DFT results

v2-sregTM run on Ca₂Co₂CuO₅ (space group Amm2) finished: net magnetization = 0.39 μ_B/atom
r2SCAN+SOC run on Pt₅Mn (space group P4/mmm) (remark: not the ground state) finished: net magnetization = 0.67 μ_B/atom
HISS run on FeIr₃ (space group P6₃/mmc) (remark: not the ground state) finished: net magnetization = 1.01 μ_B/atom
mBEEF run on VHf₃S₄Te₄ (space group P3m1), +3.6% shear strain between [11-20] and [0001] finished: net magnetization = 0.10 μ_B/atom
PBEsol run on Hf₆TiMnPd₄ (space group I4mm), +3% shear strain between [110] and [001] (remark: not the ground state) finished: net magnetization = 0.21 μ_B/atom
HSE06 run on Pr₂Zr₂O₅S₂ (space group I4/mmm), at 7.5 GPa finished: net magnetization = 0.36 μ_B/atom
vdW-DF2 run on Cr₁₃CoIr₂ (space group P4/mmm), on the lattice of Fe13CoIr2 (remark: doubtful) finished: net magnetization = 0.35 μ_B/atom
PBEsol run on Mn3FeRu12 (space group Im-3m) (remark: doubtful) finished: net magnetization = 0.29 μ_B/atom
WC run on BaVCoP₂ (space group I4̄m2), at 3 GPa finished: net magnetization = 0.13 μ_B/atom
r2SCAN run on MgV₂ZrO₆ (space group R3), spins alternating (0001) planes (remark: doubtful: the run may have ended in a false, metastable or unconverged electronic or spin state) finished: net magnetization = 0.01 μ_B/atom
PBEsol run on ScNbMnFe (space group P4₂/mmc) finished: net magnetization = 0.12 μ_B/atom
LDA run on HfZrVS6 (space group Cm), spins alternating (001) planes finished: net magnetization = 0.00 μ_B/atom
PBEsol run on URh₂Ge₂ (space group I4/mmm), +2.4% uniaxial strain along [100] finished: net magnetization = 0.00 μ_B/atom
PBEsol run on TlTiSe2 (space group C2/c) finished: net magnetization = 0.25 μ_B/atom
HSE06 run on V3SnO8 (space group P2), +0.75% biaxial strain in the (100) plane finished: net magnetization = 0.25 μ_B/atom
PBEsol run on CuIn₄GaO₈ (space group F4̄3m) finished: net magnetization = 0.02 μ_B/atom
r2SCAN run on Cs₂KVBr₆ (space group Fm3̄m), spins alternating (001) planes finished: net magnetization = 0.00 μ_B/atom
HSE06 run on MnTiSb₂ (space group P3̄m1), spins up-up-down finished: net magnetization = 0.35 μ_B/atom
PBEsol run on TiW₃C₂N₂ (space group P3m1), on the lattice of CrW3C2N2 finished: net magnetization = 0.04 μ_B/atom
HSEsol run on CeZnIn (space group P6₃/mmc), +2.25% biaxial strain in the (11-20) plane (remark: doubtful: the cells may be in different spin or electronic states, so their differences needn't come from the stated change) finished: net magnetization = 0.49 μ_B/atom
v2-sregTM run on Fe2Li6CuAg (space group Cm), on the lattice of Fe2Pd6CuAg finished: net magnetization = 0.50 μ_B/atom
r2SCAN run on Heusler ZrCo2Sn (space group Fm-3m) finished: net magnetization = 0.50 μ_B/atom; vs measured: saturation moment per atom 0.378 μB (L2_1)
vdW-DF-cx run on CaLaCo₄As₄ (space group P4/mmm) finished: net magnetization = 0.29 μ_B/atom
r2SCAN run on Fe₃CoNi₁₂ (space group P4/mmm) finished: net magnetization = 1.25 μ_B/atom